Q: What does DFT (PBEsol) give for in-plane Ir-vacancy migration at the Σ3(112)[11̄0] symmetric tilt GB in IrAl (CsCl type) (remark: not checked against measurements)?
A: The segregation energy from the same defect in bulk IrAl (negative if bound) is 0.36 eV.